[CAM-B3LYP] Zn2CdMgSe2S2 (space group C2): average volume per atom = 23.6 Å³ per atom